Simulation summary

Sn/GaN(10-10)
functional: r2SCAN
interface energy: 1.38 J m⁻²

ZrGe2 on AlGaSb2(001)
functional: r2SCAN with HSE06 band edges
remark: this method failed a lab check: a barrier's change between two contacts on one III–V crystal; this method failed a lab check: a barrier's change between two nitrides or other such compounds on Si or Ge
ΦBn: 0.42 eV
ΦBp: 0.43 eV

crystalline Cu3Mo on amorphous ZrO2 with 7 O/nm² between them
functional: r2SCAN
remark: a learned potential made the glass
workfunction of the detached gate metal: 5.421 eV
unrelaxed interfacial separation energy per unit area: 2.796 J m⁻²

InP(110)/ZnTe(110)
functional: r2SCAN+rVV10 with HSE06 band edges
remark: this method missed its lab check
conduction band discontinuity ΔEc (positive if higher in the film): -1.03 eV

P-3c1 Mg4Nb2O9(0001) on Pnma BaSi2O5(100)
functional: r2SCAN+rVV10
work of interfacial separation: 1.29 J m⁻²
shortest interatomic distance across the interface: 2.01 Å
potential step due to the interface dipole: 1.97 eV

SiGe (Ge fraction 0.40625)/Si, (110) orientation, at the in-plane lattice constant of Si
functional: HSE06 + SOC
conduction band discontinuity ΔEc (positive if higher in the second layer): -0.095 eV
valence band discontinuity ΔEv (positive if higher in the first layer): 0.445 eV
calculated bandgap of the first layer: 0.772 eV
calculated bandgap of the second layer: 1.123 eV

TiB2/In2AsP(001)
functional: r2SCAN
interface energy: 1.74 J m⁻²

TaSb2(001) on a ScGe(111) substrate
functional: r2SCAN+rVV10
work of interfacial separation: 2.53 J m⁻²
shortest interatomic distance across the interface: 2.59 Å
interfacial contact potential: -0.38 eV

Be3Os on amorphous ZrO2
functional: r2SCAN with HSE06 band edges
remark: a learned potential made the glass; doubtful
ΦBp: 4.159 eV

PdGe/β-Ga2O3(100)
functional: r2SCAN with HSE06 band edges
remark: this method failed its lab check
ΦBn: 0.38 eV
ΦBp: 3.81 eV

ScPd2Ga on Si(110)
functional: r2SCAN
interface energy: 0.37 J m⁻²

SrH2(001)/hexagonal Si3N4(0001)
functional: r2SCAN+rVV10 with HSE06 band edges
valence band discontinuity ΔEv (positive if higher in the film): -0.67 eV
conduction band discontinuity ΔEc (positive if higher in the film): -2.25 eV

Co2FeAl(100) on an YSb(100) substrate
functional: r2SCAN+rVV10
work of interfacial separation: 2.09 J m⁻²
shortest interatomic distance across the interface: 2.47 Å
interfacial contact potential: 0.08 eV

AlAs0.375Sb0.625/InAs on AlAs0.3125Sb0.6875(001)
functional: HSE06 + SOC
conduction band discontinuity ΔEc (positive if higher in the second layer): -1.139 eV
valence band discontinuity ΔEv (positive if higher in the first layer): 0.001 eV
calculated bandgap of the first layer: 1.450 eV
calculated bandgap of the second layer: 0.312 eV

I-42d AgInSe2(110) on I-42d CuGaTe2(110)
functional: r2SCAN+rVV10 with HSE06 band edges
remark: not checked against measurements
valence band discontinuity ΔEv (positive if higher in the film): -0.69 eV
conduction band discontinuity ΔEc (positive if higher in the film): -1.01 eV

Ni2SbSe2 in bilayer form
functional: r2SCAN+rVV10
perpendicular interlayer spring constant per unit area (k⊥): 83.1 GPa/nm
shear stiffness: 28.4 GPa/nm
interlayer gap between outermost atomic planes: 2.658 Å